Calculated properties

gas-phase reaction SiCl3OC(CH3)(CHC(CH3)(O)) → SiCl3OC(CH3)(CHC(CH2)(O)) + H by a collision-limit estimate on PBE0-D3(BJ) with Lindemann falloff (remark: not checked against measurements) => log10 of the upper limit to the rate constant in s⁻¹ at 300 °C in 100 Pa of N2 -17.2
bare RuAl(110), Si atom (bonded to C and 3 Cl) of intact adsorbed SiMeCl3, coverage 1.00 per nm² by PBEsol ΔSCF on r2SCAN+rVV10 geometries (remark: not checked against measurements; at best metastable, as a reacted form is lower) => core-level Si 2p3/2 binding-energy shift (relative to Si bonded to C and 3 Cl in gaseous SiMeCl3, after adding the adsorbate-free surface's work function) -1.49 eV